First-principles data

| compound | symmetry | case | theory | result |
|---|---|---|---|---|
| Mg₃NiO₄ | Pm3̄m, No. 221 | - | r2SCANh | band gap by r2SCANh 4.52 eV; excess of the least direct gap over the band gap by r2SCANh 0.19 eV |
| Os₃Ge₇ | Im3̄m, No. 229 | - | r2SCAN, from the optical spectrum | plasma energy of the free electrons 2.87 eV |
| KAg3S2 | Fd-3m | (111) surface | r2SCAN+rVV10 | surface energy 0.41 J/m2 |
| Tl₄As₂O₇ | C2/c, No. 15 | - | r²SCAN | electronic permittivity by r2SCAN 4.65 |